Calculated properties

| Compound | Space group | Case | Method | Energy relative to the ordered P63mc structure [meV atom⁻¹] |
|---|---|---|---|---|
| GaAl2N3 | P3m1 | P3m1 order with 17% unlike pairs | PBEsol | -1.077 |